Simulation summary

crystal  symmetry  case  functional  volume [Å³/atom]
ordered Ga₀.₈₇₅Al₀.₁₂₅P₀.₃₇₅As₀.₆₂₅  Cm, monoclinic  biaxial ε∥ = +1.6%, (001) plane  GFN1-xTB (tight binding)  24